In8SnPb in C2/m by LDA → formation energy per atom 0.02 eV atom⁻¹
K2PbSnSb2 in P3m1 by LAK → formation energy per atom -0.41 eV atom⁻¹
Ti3S4Se2 in Cm by vdW-DF-cx (remark: doubtful: it includes the strain energy of another functional's geometry) → formation energy per atom -1.47 eV atom⁻¹
Y2AgSi in Fm-3m by r²SCAN → formation energy per atom -0.50 eV atom⁻¹
Be4Zn4S5Se3 in P3m1 by LDA (remark: doubtful: it includes the strain energy of another functional's geometry) → formation energy per atom -0.87 eV atom⁻¹
HgIn4As4S in R3m by SevenNet-l3i5+D3(BJ) (machine-learned potential) → formation energy per atom -0.20 eV atom⁻¹
In2Ga2AsSb3 in P-4m2 by r²SCAN → formation energy per atom -0.26 eV atom⁻¹
NaCaInF6 in P3 by r²SCAN → formation energy per atom -3.33 eV atom⁻¹